| compound | system | theory | result |
|---|---|---|---|
| 2×1-reconstructed 3C-SiC(001) surface, otherwise fully H-terminated | reaction SiH3* + H* → SiH2* + H2(g) (elimination from an adsorbed fragment; the group's H leaves with the other site's H) at the two atoms of one dimer (Si-SiH3 and Si-H), slab model with a 1.52 nm² lateral cell | r2SCAN+rVV10 | transition-state interatomic distance of the H–H bond made in the reaction 0.82 Å; R(Si-H) in the transition-state geometry, shorter of the two bonds broken 2.16 Å; transition-state interatomic distance of the Si–H bond broken in the reaction, larger of two values 2.34 Å; lower bound on the imaginary vibrational wavenumber of the transition state 254 1/cm |
| hydroxylated α-Al2O3(0001) with 15.3 bridging OH per nm² | reaction O-H* + SiHMe3 → O-SiMe3* + H2 (first ligand exchange), simulation box cross-sectional area: 1.37 nm2 | r2SCAN+rVV10 | H···H distance at the TS (bond formation) 1.12 Å; saddle-point distance R(Si···O) of the bond formed in the reaction 1.76 Å; TS bond length of the scissile O-H bond 1.13 Å; TS bond length of the scissile Si-H bond 2.27 Å; lower bound for the imaginary frequency ν‡ at the saddle point 366 1/cm |